First-principles data

zircon-type hafnium orthosilicate, P_Si-F_O complex, defect charge of 0 by DFT-r2SCAN (remark: such values missed their lab check, which had only other elements; the frozen core may make Hf's shifts 10 to 20% too large) -> Hf 4f XPS binding energy shift from the pristine host (initial-state approximation, one atom 2.7 Å away from the defect center) 0.11 eV, Hf 4f XPS binding energy shift from the pristine host (initial-state approximation, one atom 3.5 Å away from the defect center) 0.05 eV, Hf 4f XPS binding energy shift from the pristine host (initial-state approximation, one atom 5.8 Å away from the defect center) -0.29 eV
monoclinic HfO2 [P21/c], Nb on Hf's site next to Zr on Hf's site, charge +1 by DFT-r2SCAN (remark: such values missed their lab check, which had only other elements) -> Hf 4f XPS binding energy shift from the pristine host (initial-state approximation, one atom 3.2 Å away from the defect center) 0.29 eV, Hf 4f XPS binding energy shift from the pristine host (initial-state approximation, one atom 4.4 Å away from the defect center) 0.25 eV, Hf 4f XPS binding energy shift from the pristine host (initial-state approximation, one atom 4.6 Å away from the defect center) 0.29 eV